| Compound | Symmetry | Functional | Remark | Result |
|---|---|---|---|---|
| CoIr3V4 | I4/mmm | r2SCAN meta-GGA | - | ⟨V_Bader⟩(V) 9.3 Å^3; ⟨V_Bader⟩(Co) 12.7 Å^3; ⟨V_Bader⟩(Ir) 18.8 Å^3 |
| Ba2MoO6Sr | C2/m | GW (G0W0 from r2SCAN) | - | computed smallest direct gap 4.08 eV; spectral weight of the quasiparticle peak at the VBM 0.74; CBM quasiparticle weight Z 0.78; computed Eg (with SOC) 3.95 eV; computed lowest direct energy gap with spin–orbit effects 4.08 eV |
| NbMnGa2 | P4/mmm | r2SCAN meta-GGA | - | optical reflectivity R at 450 nm 45 %; optical reflectivity R at 550 nm 51 %; optical reflectivity R at 633 nm 56 %; optical reflectivity R at 650 nm 57 % |
| GaSnSr | P3m1 | r2SCAN meta-GGA | - | absorptive part of the interband relative permittivity at 3 eV 15; absorptive part of the interband relative permittivity at 5 eV 6.1 |
| NiMnSnSe3 | P21/m | r2SCAN+rVV10 | - | average Ni Bader charge 0.25 e; average Mn Bader charge 1.16 e; average Sn Bader charge 0.99 e; average Se Bader charge -0.80 e |
| Ga9Pd4Sc11 | Cmmm | r2SCAN meta-GGA | - | average Sc Bader charge 1.47 e; average Pd Bader charge -1.55 e; average Ga Bader charge -1.10 e |
| CaMg2Sr | Fm-3m | r2SCAN meta-GGA | - | average volume per atom 34.1 Å3/atom |
| SnZnZr4 | P4/mcc | r2SCAN meta-GGA | metallic, and in good metals electrons carry most of the heat | B/G ratio 2.14; P-wave velocity VP 4.97 km/s; transverse elastic wave velocity vt 2.67 km/s; average sound velocity 2.98 km/s; T_Debye 319 K; amorphous limit of the lattice thermal conductivity 0.74 W/m·K |
| KPSe5Ti | C2/m | r2SCAN+rVV10 | - | main component Vzz of the EFG tensor at K -1.53 ×10²¹ V/m²; η of the EFG at K 0.12; K quadrupolar coupling magnitude 2.23 MHz; max. NQR freq. (K) 1.12 MHz; main component Vzz of the EFG tensor at Ti -2.74 ×10²¹ V/m²; η of the EFG at Ti 0.36 |
| Ag6ZnGa8 | R-3 | r2SCAN meta-GGA | - | real part of the dielectric constant at a wavelength of 633 nm -19; imaginary permittivity ε″ at 633 nm 30 |
| CaO6SiTe | P312 | r2SCAN meta-GGA | - | enthalpy of formation -2.31 eV/atom |
| CaHfAsP | R3m | r2SCAN meta-GGA | - | dNN(Hf–P) 2.66 Å; dNN(Hf–As) 2.73 Å; dNN(Ca–P) 2.89 Å |
| VO(SeO3)·H2O | P-1 | r2SCAN+U+rVV10 | - | hole DOS mass mdh 17 m0; hole effective density of states (Nv) at 300 K 1.8e+21 cm^-3; separation of the two highest valence bands in the VBM spin channel 0.12 eV |
| BaBi4Mg6 | I4/mmm | r2SCAN+rVV10 | - | λ_dip (reflectance) 460 nm; reflectance at the dip minimum 42 % |
| GeIn3O6 | Cmc21 | r2SCAN meta-GGA | - | resistivity–mean free path product along the worst axis 43.7 ×10⁻¹⁶ Ω m² |
| GaMnPtV | F-43m | r2SCAN meta-GGA | - | magnetic moment 0.29 Bohr magnetons per atom |